Calculated properties

PET-MAD-S 1.6+D3(BJ) (machine-learned potential) predicts that GaAl2In2BP6 [Cm] has a heat of formation of -0.38 eV per atom. PBEsol gives Zr3Rh2AuAl3 [P-62m] a heat of formation of -0.79 eV per atom.